* alpha-GaN, Fe-on-Ga substitution adjacent to a Ca-on-Ga substitution, charge 0, spin 2, about Cs symmetry, nucleus: Ga with 4 N at 1.94 to 1.96 Å, 3.21 Å from the atom with the most spin, mean of 2 alike: DFT-HSE06 (remark: the isotropic part lacks core polarization) gallium-69 hyperfine parameter along the principal axis of weakest coupling 7.96 MHz, intermediate-magnitude principal value of the ⁶⁹Ga hyperfine tensor 8.87 MHz, largest-magnitude principal value of the ⁶⁹Ga hyperfine tensor 12.8 MHz